Computed values

| compound | case | theory | remark | Bader charge of the reacting S atom at the transition state [e] | Bader charge of the reacting Mo atom at the transition state [e] | Bader charge of the reacting C atom at the transition state [e] |
|---|---|---|---|---|---|---|
| bare TiN(100) | reaction [C2H5S]* + Mo(CO)6 → [C2H5S]Mo(CO)5* + CO at a full inhibitor layer of diethyl sulfide (bound by Et2S → C2H5S* + C2H5*; 2.2 per nm²), less one molecule per cell,, 1.78 nm² cell | r²SCAN+rVV10 | an unconfirmed saddle | -0.49 | 1.46 | 1.04 |